Computed values

tetragonal Ta4AgSe2 (P-4m2) by r2SCAN+rVV10 -> formation energy from the elements -0.3 eV/atom
trigonal Pt2Ga2Al (P-3m1) by r2SCAN+rVV10 -> formation energy from the elements -0.8 eV/atom
trigonal Al14Si3N18 (P3m1) by r2SCAN meta-GGA -> formation energy from the elements -1.5 eV/atom
orthorhombic RbGdZnSe3 (Cmcm) by r2SCAN+rVV10 -> formation energy from the elements -1.6 eV/atom
Pd5Pt4Bi (I4/mmm) by r2SCAN meta-GGA -> formation energy from the elements -0.1 eV/atom
cubic KMn2(PO4)3 (P213) by r2SCAN+U -> formation energy from the elements -2.3 eV/atom
monoclinic Ni3Co2O6 (C2/m) by r2SCAN+U -> formation energy from the elements -1.1 eV/atom
wurtz-stannite Ag2CdGeS4 by r2SCAN+rVV10 -> formation energy from the elements -0.4 eV/atom
triclinic PbSc3Ti4NbO16 (P-1) by r2SCAN meta-GGA -> formation energy from the elements -3.2 eV/atom
HgMo7Si14N28 (P-6) by r2SCAN meta-GGA -> formation energy from the elements -1.1 eV/atom
trigonal Th2ZrO6 (P-3m1) by r2SCAN meta-GGA -> formation energy from the elements -4.0 eV/atom
orthorhombic Hf3O3N2 (Cmc21) by r2SCAN meta-GGA -> formation energy from the elements -3.0 eV/atom
KTi3Sb4Te (P6/mmm) by r2SCAN+rVV10 -> formation energy from the elements -0.5 eV/atom
tetragonal NiFe2O4 (P4122) by r2SCAN meta-GGA -> formation energy from the elements -1.6 eV/atom; vs lab value: NiFe2O4 (trevorite, Fd-3m): formation enthalpy -258.1 kcal/mol
tetragonal Mg2TiO4 (P4122) by DFT (PBEsol) -> formation energy from the elements -2.9 eV/atom; vs lab value: Mg2TiO4 (Fd-3m): formation enthalpy -2164 kJ/mol (298 K)
RaB2O4 (R-3c) by r2SCAN+rVV10 -> formation energy from the elements -2.9 eV/atom
cubic MgPdAu6 (Fm-3m) by r2SCAN meta-GGA -> formation energy from the elements -0.2 eV/atom
tetragonal ScWMo2 (P4/nmm) by r2SCAN meta-GGA -> formation energy from the elements 0.0 eV/atom
monoclinic RuOsSi4 (Cm) by r2SCAN meta-GGA -> formation energy from the elements -0.4 eV/atom
hexagonal TlScHf2N2 (P63/mmc) by DFT-LDA -> formation energy from the elements -1.6 eV/atom
tetragonal InTe3 (P4/nmm) by r2SCAN+rVV10 -> formation energy from the elements -0.2 eV/atom
beta-Ba3Ge4 by r2SCAN meta-GGA -> formation energy from the elements -0.7 eV/atom
monoclinic Pb15PtS32 (C2), no spin by HSE06 hybrid DFT -> formation energy from the elements -0.3 eV/atom
cubic ordered Mg0.25Cd0.75S (P-43m) by r2SCAN+rVV10 -> formation energy from the elements -1.0 eV/atom
orthorhombic SrLa2TeO7 (Cmcm) by HSE06 hybrid DFT -> formation energy from the elements -2.6 eV/atom
Bi4Se5S (C2/m) by HSEsol -> formation energy from the elements -0.3 eV/atom
orthorhombic AcNiC2 (Amm2) by r2SCAN meta-GGA -> formation energy from the elements -0.2 eV/atom
YFe2O5 (P-1) by r2SCAN+U -> formation energy from the elements -2.2 eV/atom
tetragonal Ba4Zn6As6O (P-4m2) by r2SCAN+rVV10 -> formation energy from the elements -1.0 eV/atom
rhombohedral ordered Sr0.5Ca0.5Se (R-3m) by r2SCAN+rVV10 -> formation energy from the elements -2.4 eV/atom
orthorhombic BaRh2Se4 (Pmmn) by r2SCAN+rVV10 -> formation energy from the elements -1.0 eV/atom
Hf3TaNi4InSn3 (P-42m) by r2SCAN meta-GGA -> formation energy from the elements -0.5 eV/atom